First-principles data

r2SCAN+rVV10 gives KCeTe2 (space group R-3m) an electron effective mass for density of states calculations of 21 m₀, an effective density of states in the conduction band at room temperature of 2.5e+21 per cm³, an energy separation to the next conduction band of the same spin of 0.00 eV, a valence band DOS mass of 28 m₀, a hole effective density of states (Nv) at room temperature of 3.7e+21 per cm³ and an energy separation to the next valence band of the same spin of 0.81 eV.
DFT-r2SCAN predicts that ZrPd14Ag (space group P4/mmm) has a real part of the dielectric constant at a wavelength of 633 nm of -12 and an ε_2 at 633 nm of 20.